First-principles data

Within DFT (r2SCAN), monoclinic Cu<sub>2</sub>Zn<sub>5</sub> (C2/c) is found to have an electrons per atom (filled shells, Cu 3d) of 9.8, a band centre from the Fermi level (filled shells, Cu 3d) of -3.43 eV, an electrons per atom (filled shells, Zn 3d) of 10 and a band centre from the Fermi level (filled shells, Zn 3d) of -7.89 eV.
triclinic CsLaTe<sub>3</sub>O<sub>8</sub> (P-1) was studied in DFT (r2SCAN), where its electrons per atom (filled shells, Cs 5p) equals 6.0, its band centre from the valence band top (filled shells, Cs 5p) equals -6.37 eV, its electrons per atom (filled shells, La 5d) equals 1.1, its band centre from the valence band top (filled shells, La 5d) equals -2.93 eV, its electrons per atom (filled shells, La 4f) equals 0.2 and its band centre from the valence band top (filled shells, La 4f) equals -1.82 eV.
triclinic C<sub>4</sub>H<sub>6</sub>N<sub>4</sub>O<sub>7</sub> (P-1) was studied in r2SCAN+rVV10, where its electrons per atom (filled shells, N 2p) equals 2.4 and its band centre from the valence band top (filled shells, N 2p) equals -6.99 eV.
monoclinic Ba<sub>3</sub>AuAs (C2/m) was studied in r2SCAN+rVV10, where its electrons per atom (filled shells, As 4p) equals 4.9 and its band centre from the Fermi level (filled shells, As 4p) equals -2.06 eV.
EuAl2O(BO3)2 (R32) was studied in DFT (r2SCAN), where its electrons per atom (filled shells, B 2p) equals 1.0, its band centre from the valence band top (filled shells, B 2p) equals -9.11 eV, its electrons per atom (filled shells, O 2p) equals 5.0 and its band centre from the valence band top (filled shells, O 2p) equals -7.18 eV.
Within DFT (r2SCAN), Sr2Rh4GeBi3 (P-4m2) is found to have an electrons per atom (filled shells, Rh 4d) of 8.6, a band centre from the Fermi level (filled shells, Rh 4d) of -2.33 eV, an electrons per atom (filled shells, Ge 4s) of 1.6, a band centre from the Fermi level (filled shells, Ge 4s) of -8.62 eV, an electrons per atom (filled shells, Ge 4p) of 2.9 and a band centre from the Fermi level (filled shells, Ge 4p) of -2.95 eV.
Within DFT (r2SCAN), rhombohedral RbTl(SO<sub>4</sub>)<sub>2</sub> (R32) is found to have an electrons per atom (filled shells, S 3p) of 1.2, a band centre from the valence band top (filled shells, S 3p) of -5.91 eV, an electrons per atom (filled shells, O 2p) of 4.9 and a band centre from the valence band top (filled shells, O 2p) of -2.78 eV.
Within DFT (r2SCAN), YPd2Sn2 (P4/nmm) is found to have an electrons per atom (filled shells, Y 4d) of 1.9, a band centre from the Fermi level (filled shells, Y 4d) of -2.08 eV, an electrons per atom (filled shells, Pd 4d) of 9.3, a band centre from the Fermi level (filled shells, Pd 4d) of -3.51 eV, an electrons per atom (filled shells, Sn 5s) of 1.3 and a band centre from the Fermi level (filled shells, Sn 5s) of -7.95 eV.